| crystal | symmetry | case | theory | remark | result | measured |
|---|---|---|---|---|---|---|
| TaNb2Si3C6 | P3m1 | on the lattice of TaTi2Si3C6 | PBEsol+SOC | - | density of states within about 0.4 eV of the Fermi level 0.300 states/eV per atom | - |
| L10 PtMn | - | uniaxial [001] strain of -1.6% | LDA (VWN) | doubtful: the run may have ended in a false, metastable or unconverged electronic or spin state | density of states within about 0.4 eV of the Fermi level 0.620 states/eV per atom; largest spin moment on one atom 3.573 μB | unstrained PtMn (tetragonal, P4/mmm): ordered moment 4.3 μB (for Mn, 290 K) |
| monoclinic Sr2CaAu3Si6 | C2/m | using the Sr2CaPd3Si6 cell parameters | GGA-PBEsol | - | density of states within about 0.4 eV of the Fermi level 0.277 states/eV per atom | - |
| Fe4Co2Al3Si3 | Imm2 | - | HSE12s | - | density of states within about 0.4 eV of the Fermi level 0.106 states/eV per atom; energy of mixing from Co2AlSi and Fe2AlSi in the Fm-3m structure -12.86 meV/atom | - |
| orthorhombic Ru2CuPtO8 | Immm | (100) in-plane biaxial strain of -1% | r2SCAN+SOC | - | density of states within about 0.4 eV of the Fermi level 0.577 states/eV per atom; energy relative to the unstrained cell 2.251 meV/atom; mean in-plane stress, positive in tension -3.408 GPa | - |
| hexagonal Ni3Sb | P63/mmc | - | r²SCAN | - | density of states within about 0.4 eV of the Fermi level 0.763 states/eV per atom; highest zone-centre vibration of the computed cell 260.3 cm⁻¹ | - |
| Ag2CuAuGa8 | I4/mmm | - | r²SCAN | - | density of states within about 0.4 eV of the Fermi level 0.291 states/eV per atom; energy of mixing from AgCuGa4 and AgAuGa4 in the P4/mmm structure 1.368 meV/atom | - |
| tetragonal Ba2ScAsS5O | I4mm | - | GGA-PBEsol | - | density of states within about 0.4 eV of the Fermi level 0.470 states/eV per atom; highest zone-centre vibration of the computed cell 570.7 cm⁻¹ | - |
| Ta2MnVPt4 | Cmmm | - | GGA-PBEsol | - | density of states within about 0.4 eV of the Fermi level 0.705 states/eV per atom; spin polarisation near the Fermi level 2.38 %; shear modulus (Hill average) 133.2 GPa; Young's modulus (Hill average) 341.4 GPa; highest zone-centre vibration of the computed cell 256.6 cm⁻¹; largest spin moment on one atom 2.706 μB | - |
| monoclinic Ba2Zn2Al | C2/m | - | r²SCAN | - | density of states within about 0.4 eV of the Fermi level 0.622 states/eV per atom | - |
| trigonal HfV2Rh9 | P-3m1 | - | LDA | - | density of states within about 0.4 eV of the Fermi level 0.756 states/eV per atom | - |
| monoclinic In2Al2N3As | Pm | - | OFR2 | - | density of states within about 0.4 eV of the Fermi level 0.110 states/eV per atom | - |
| tetragonal AuAgIn4 | P4/mmm | - | LDA | - | density of states within about 0.4 eV of the Fermi level 0.341 states/eV per atom | - |
| rhombohedral Pb4S6SeTe | R3m | using the Sn4S6SeTe cell parameters | GGA-PBEsol | - | density of states within about 0.4 eV of the Fermi level 0.386 states/eV per atom | - |
| ScZn2 | P6/mmm | - | PBEsol+U | - | density of states within about 0.4 eV of the Fermi level 0.687 states/eV per atom | - |
| W3Li2 | I4/mmm | - | r2SCAN+D3(BJ) | - | density of states within about 0.4 eV of the Fermi level 0.747 states/eV per atom | - |
| hexagonal Hf3N | P6322 | - | r²SCAN | - | density of states within about 0.4 eV of the Fermi level 0.445 states/eV per atom | - |
| LaNi4Si | Cmmm | - | LDA | - | density of states within about 0.4 eV of the Fermi level 0.613 states/eV per atom | - |
| monoclinic BaSrMg2Zn4Ge4 | C2/m | - | r²SCAN | - | density of states within about 0.4 eV of the Fermi level 0.149 states/eV per atom; highest zone-centre vibration of the computed cell 234.4 cm⁻¹; energy of mixing from SrMgZn2Ge2 and BaMgZn2Ge2 in the P-3m1 structure 4.495 meV/atom | - |
| ZrTaGa4Al6 | I-42m | - | HSE06 | - | density of states within about 0.4 eV of the Fermi level 0.315 states/eV per atom; highest zone-centre vibration of the computed cell 344.2 cm⁻¹ | - |
| Mo2IrRh | P4/mmm | - | LDA | - | density of states within about 0.4 eV of the Fermi level 0.640 states/eV per atom | - |
| TaNb7AlGaGe2 | P1 | - | GGA-PBEsol | - | density of states within about 0.4 eV of the Fermi level 0.705 states/eV per atom; shear modulus (Hill average) 102.2 GPa; Young's modulus (Hill average) 259.4 GPa; highest zone-centre vibration of the computed cell 402.2 cm⁻¹; energy of mixing from Ta8AlGaGe2 and Nb8AlGaGe2 in the P422 structure -0.369 meV/atom; Poisson's ratio (Hill average) 0.270 | - |
| CuAu-I-type MnPd | - | biaxially strained by +1% in the (001) plane, cell otherwise fixed | LAK | - | density of states within about 0.4 eV of the Fermi level 0.306 states/eV per atom; largest spin moment on one atom 4.162 μB | unstrained MnPd (CuAuI type, P4/mmm): ordered moment 4.4 μB (for Mn, 298 K, neutron diffraction) |
| monoclinic Mg6IrRh2Cu3 | C2/m | at 6 GPa | LDA (VWN) | - | density of states within about 0.4 eV of the Fermi level 0.325 states/eV per atom | - |
| tetragonal Yb2AgPtSb2 | P-4m2 | - | HSE06 | doubtful | density of states within about 0.4 eV of the Fermi level 0.669 states/eV per atom | - |
| PdAl5 | I4/mcm | - | GGA-PBEsol | - | density of states within about 0.4 eV of the Fermi level 0.275 states/eV per atom | - |
| orthorhombic BaSrIn2N2 | Imma | - | r2SCAN+SOC | - | density of states within about 0.4 eV of the Fermi level 0.195 states/eV per atom; energy of mixing from SrInN and BaInN in the P4/nmm structure 18.51 meV/atom | - |
| cubic In4AsP3 | Pm-3m | - | r2SCAN+D4 | - | density of states within about 0.4 eV of the Fermi level 0.480 states/eV per atom; energy of mixing from InP and InAs in the Fm-3m structure 8.841 meV/atom | - |
| trigonal Hf5S3Se5Te2 | P3m1 | (0001) in-plane biaxial strain of +1.5% | r2SCAN+D3(BJ) | - | density of states within about 0.4 eV of the Fermi level 0.180 states/eV per atom; energy relative to the unstrained cell 4.924 meV/atom; mean in-plane stress, positive in tension 1.990 GPa | - |
| orthorhombic Li3Cu2 | Fmmm | - | vdW-DF-cx | - | density of states within about 0.4 eV of the Fermi level 0.359 states/eV per atom | - |
| cubic MgTi2O4 | Fd-3m | - | LDA | - | density of states within about 0.4 eV of the Fermi level 0.566 states/eV per atom | - |
| B2 RhAl | Pm-3m | - | HSE12s | - | density of states within about 0.4 eV of the Fermi level 0.224 states/eV per atom | - |